Calculations on CaLa5Au6 (Immm) with GGA-PBEsol yield a density of states within about 0.4 eV of the Fermi energy of 0.847 states/eV per atom, a Voigt–Reuss–Hill shear modulus of 21.04 GPa, an isotropic Young's modulus in the Voigt–Reuss–Hill (VRH) scheme of 57.34 GPa, a Poisson's ratio (Voigt–Reuss–Hill average) of 0.363, a longitudinal wave velocity of the polycrystalline aggregate of 3.055 km/s and a polycrystalline transverse sound velocity of 1.418 km/s.
With WC, we obtain for an aluminum dopant on a cobalt site in Ni3PdCo2Fe6 (P2/m) (substituted fraction x = 1/4) a density of states within about 0.4 eV of the Fermi energy of 0.875 states/eV per atom, a spin polarization near the Fermi level of -39.17 %, a total spin moment m_s of the cell of 39.17 μ_B and a largest single-site spin moment (m_max) of 2.598 μ_B.
Calculations on a neutral aluminum antisite on the gold site (12-fold site) in Al3Au7 (P63mc) (40 atoms per supercell) with r2SCAN meta-GGA yield a density of states within about 0.4 eV of the Fermi energy of 0.280 states/eV per atom.
Calculations on a tungsten dopant on a palladium site (next to 5 Pd and 5 Ti) in Pd5Ti3 (P4/mmm) (substituted fraction x = 1/20) with GGA-PBEsol yield a density of states within about 0.4 eV of the Fermi energy of 0.867 states/eV per atom.
With r2SCAN meta-GGA, we obtain for a neutral missing silicon atom in NiMgSi (I4/mmm) (30 atoms per supercell) a density of states within about 0.4 eV of the Fermi energy of 0.482 states/eV per atom.
With r2SCAN meta-GGA, we obtain for NiPd2RuGe2 (P42/nmc) a density of states within about 0.4 eV of the Fermi energy of 0.730 states/eV per atom.
With vdW-DF-cx, we obtain for a neutral missing aluminum atom in AlIrLa (Pnma) (24 atoms per supercell) a density of states within about 0.4 eV of the Fermi energy of 0.632 states/eV per atom.
Calculations on a neutral missing magnesium atom (13-fold site) in ZnAu2Mg4 (R-3m) (28 atoms per supercell) with HSE06 hybrid DFT yield a density of states within about 0.4 eV of the Fermi energy of 0.298 states/eV per atom.
With SOGGA, we obtain for Pt8Cu (I4/mmm) a density of states within about 0.4 eV of the Fermi energy of 1.353 states/eV per atom.
With r²SCAN+SOC, we obtain for Al5W (C2/c) a density of states within about 0.4 eV of the Fermi energy of 0.252 states/eV per atom.
With GGA-PBEsol, we obtain for Cd substituting for Zn (site 2 of 2) in Cu13Zn3 (P-6m2) (1 in 9) a density of states within about 0.4 eV of the Fermi energy of 0.286 states/eV per atom.
With GGA-PBEsol, we obtain for Zr2TiPtSi4 (Pm) a density of states within about 0.4 eV of the Fermi energy of 0.512 states/eV per atom.
With GGA-PBEsol, we obtain for a neutral missing silicon atom (4-fold site) in a sheet of Si2Te3 (30 atoms per supercell) a density of states within about 0.4 eV of the Fermi energy of 0.349 states/eV per atom.
Calculations on a neutral missing arsenic atom (next to 6 Ir and 3 Zr) in IrZrAs (P31m) (27 atoms per supercell) with GGA-PBEsol yield a density of states within about 0.4 eV of the Fermi energy of 0.499 states/eV per atom.
Calculations on a vanadium dopant on a tellurium site (site 2 of 2) in weberite-type Ag2Te2O7 (substituted fraction x = 1/8) with r2SCAN meta-GGA yield a density of states within about 0.4 eV of the Fermi energy of 0.337 states/eV per atom.
Calculations on a sulfur dopant on a phosphorus site in WPdP2 (P63/mmc) (substituted fraction x = 1/16) with HSE06 hybrid DFT yield a density of states within about 0.4 eV of the Fermi energy of 0.199 states/eV per atom.
Calculations on a gold dopant on a ruthenium site (14-fold site) in Ru3Nb2Ca (P4/mmm) (substituted fraction x = 1/12) with r2SCAN meta-GGA yield a density of states within about 0.4 eV of the Fermi energy of 0.602 states/eV per atom.
With MS1, we obtain for a neutral missing chromium atom in Al4Cr2Zr (I4/mmm) (28 atoms per supercell) (remark: doubtful: the cells may differ in a second way, such as a distortion that only some of them made, so their differences needn't come from the stated change) a density of states within about 0.4 eV of the Fermi energy of 0.523 states/eV per atom.
With r²SCAN+rVV10, we obtain for a neutral missing germanium atom in Co3Y2Ge (P63/mmc) (36 atoms per supercell) a density of states within about 0.4 eV of the Fermi energy of 0.717 states/eV per atom, a spin polarization near the Fermi level of -36.12 %, a total spin moment m_s of the cell of 19.65 μ_B and a largest single-site spin moment (m_max) of 1.509 μ_B.
Calculations on a neutral missing ruthenium atom in RuNbGe (P-6m2) (36 atoms per supercell) with vdW-DF-cx yield a density of states within about 0.4 eV of the Fermi energy of 0.604 states/eV per atom.
With r2SCAN meta-GGA, we obtain for an iron dopant on a cobalt site in NiCoB (Fdd2) (substituted fraction x = 1/8) a density of states within about 0.4 eV of the Fermi energy of 0.676 states/eV per atom, a spin polarization near the Fermi level of -33.38 %, a total spin moment m_s of the cell of 6.13 μ_B and a largest single-site spin moment (m_max) of 2.356 μ_B.
Calculations on Ru2Ni2Cu3 (R3m) with WC yield a density of states within about 0.4 eV of the Fermi energy of 1.060 states/eV per atom.
With GGA-PBEsol, we obtain for Al3Cu2PtZr3 (P31m) a density of states within about 0.4 eV of the Fermi energy of 0.549 states/eV per atom.
With GGA-PBEsol, we obtain for a neutral boron antisite on the selenium site (5-fold site) in Hf3BSe3 (P21/m) (28 atoms per supercell) (remark: doubtful: the average over energy may be far from the value at the Fermi level itself, and can even change the other way) a density of states within about 0.4 eV of the Fermi energy of 0.272 states/eV per atom.
Calculations on a cadmium dopant on a tin site in SnMn3 (P63/mmc) (substituted fraction x = 1/6) with r2SCAN meta-GGA (remark: doubtful: the cells may be in different spin or electronic states, so their differences needn't come from the stated change) yield a density of states within about 0.4 eV of the Fermi energy of 0.805 states/eV per atom, a spin polarization near the Fermi level of -4.60 %, a total spin moment m_s of the cell of 36.65 μ_B and a largest single-site spin moment (m_max) of 2.745 μ_B.
Calculations on an antimony dopant on a tin site in SnGa5Sr3Ba2 (P-6m2) (substituted fraction x = 1/4) with r²SCAN+SOC (remark: doubtful) yield a density of states within about 0.4 eV of the Fermi energy of 0.266 states/eV per atom.
With GGA-PBEsol, we obtain for an iron dopant on a nickel site (next to 4 Ir and 8 Ni) in CuNi6Ir (P4/mmm) (substituted fraction x = 1/24) a density of states within about 0.4 eV of the Fermi energy of 1.453 states/eV per atom, a spin polarization near the Fermi level of -19.23 % and a largest single-site spin moment (m_max) of 2.474 μ_B.
With HSE06+D3(BJ), we obtain for a neutral sulfur antisite on the molybdenum site (site 1 of 3) in VMo3S5Se3 (P3m1) (36 atoms per supercell) a density of states within about 0.4 eV of the Fermi energy of 0.153 states/eV per atom, a spin polarization near the Fermi level of 1.68 %, a total spin moment m_s of the cell of 3.236 μ_B and a largest single-site spin moment (m_max) of 1.127 μ_B.
With GGA-PBEsol, we obtain for a copper dopant on a nickel site (next to 1 Pd and 6 Te) in Ni2PdCoTe6 (R3) (substituted fraction x = 1/6) a density of states within about 0.4 eV of the Fermi energy of 0.605 states/eV per atom.
With DFT-LDA, we obtain for Sn3Ni12Sb (P4/mmm) a density of states within about 0.4 eV of the Fermi energy of 0.644 states/eV per atom.
With OFR2, we obtain for a neutral Ga vacancy (9-fold site) in Mg4LaGa3 (P4/mmm) (32-atom cell) a density of states within about 0.4 eV of the Fermi energy of 0.400 states/eV per atom.
Calculations on WMoBa2O6 (Fm-3m) with HSE06 hybrid DFT yield a density of states within about 0.4 eV of the Fermi energy of 0.137 states/eV per atom, a spin polarization near the Fermi level of -99.78 % and a largest single-site spin moment (m_max) of 2.103 μ_B.